Simulation summary

Crystal & Symmetry & System & Theory & Result \\
\hline
ordered Mg$_{0.2}$Zn$_{0.8}$O & P3m1 & - & a photodiode's simulation (drift-diffusion, with HSE06's gap and AMSET on r2SCAN's bands) & photodiode cut-off frequency 8.46 GHz; bandwidth-efficiency product 8.46 GHz; saturation current density J$_{sat}$ 386.7 A/cm²; photodiode quantum efficiency (QE) at 355 nm 100 % \\
Sn$_{3}$BaS$_{4}$ & Pm & - & a photodiode's simulation (drift-diffusion, with HSE06's gap and carriers and r2SCAN+rVV10's spectrum) & photodiode cut-off frequency 4.54 GHz; bandwidth-efficiency product 4.37 GHz; saturation current density J$_{sat}$ 1000.9 A/cm²; photodiode quantum efficiency (QE) at 980 nm 96 % \\
GaCd$_{2}$AgS$_{4}$ & Pmn2$_{1}$ & - & a photodiode's simulation (drift-diffusion, with HSE06's gap and AMSET on r2SCAN's bands) & photodiode cut-off frequency 20.86 GHz; bandwidth-efficiency product 18.78 GHz; saturation current density J$_{sat}$ 4820.0 A/cm²; photodiode quantum efficiency (QE) at 470 nm 90 % \\
GaCdAgTe$_{3}$ & Cc & wavelength: 980, thickness: 1000, diameter: 20, bias: 1, gap: HSE06, bands: hse06 & a photodiode's simulation (drift-diffusion, with HSE06's gap and carriers and r2SCAN+rVV10's spectrum) & photodiode cut-off frequency 20.45 GHz; photodiode quantum efficiency (QE) at 980 nm 85 %; bandwidth-efficiency product 17.48 GHz; saturation current density J$_{sat}$ 2018.0 A/cm² \\